Computed values

Task: estimate the scalar-relativistic r2SCAN result for a pair of neutral H and Cr atoms in vacuum (lowest-energy state found, ratio of the interatomic potential to the unscreened nuclear repulsion) (remark: not checked against measurements).
Answer: screening function at r = 0.6 Å 0.0643, screening function at r = 0.7 Å 0.0440, screening function at r = 0.8 Å 0.0296, screening function at r = 0.9 Å 0.0189, screening function at r = 1 Å 0.0105 and screening function at r = 1.1 Å 0.00407